The reaction AlCl* + F* + SiCl4(g) → AlCl2* + SiFCl3(g) at a top Al atom (originally bonded to 3 O and 3 F) on α-Al₂O₃(0001) slab with a fluorinated surface holding 15.3 F per nm² (cell area 1.37 nm²) was studied in ωB97M-V//r2SCAN+rVV10 (remark: not checked against measurements; a state may be metastable), where its ΔE_uptake of the ligand equals 0.73 eV.
The reaction AlBr2* + F* + SiBr4(g) → AlBr3* + SiFBr3(g) at a top Al atom (originally bonded to 5 F) on α-AlF₃(011̄2) at its fivefold-coordinated site (cell area 1.92 nm²) was studied in r2SCAN+rVV10 (remark: not checked against measurements; a state may be metastable), where its ΔE_uptake of the ligand equals 1.37 eV.
The reaction HfBr3* + Cl* + HBr(g) → HfBr4* + HCl(g) at a top Hf atom (originally bonded to 4 O and 3 Cl) on chlorinated monoclinic HfO2(-111), with 9.2 Cl per nm² (1.31 nm² cell) was studied in RPBE//r2SCAN+rVV10 (remark: not checked against measurements; includes the strain of a crowded layer; may include a rearrangement of the surface), where its ΔE_uptake of the ligand equals -0.19 eV.
Within RPBE//r2SCAN+rVV10, the reaction Zr(acac)* + F* + Sn(acac)2(g) → Zr(acac)2* + SnF(acac)(g) at a top Zr atom (originally bonded to 6 F) on β-ZrF4(-111) (1.80 nm² cell) (remark: not checked against measurements) is found to have a ΔE_uptake of the ligand of 0.23 eV.
The reaction Hf(acac)2* + F* + Hacac(g) → Hf(acac)3* + HF(g) at a top Hf atom (originally bonded to 6 F) on (100)-oriented HfF₄ surface (cell area 1.52 nm²) was studied in ωB97M-V//r2SCAN+rVV10 (remark: not checked against measurements; a state may be metastable), where its ΔE_uptake of the ligand equals 0.32 eV.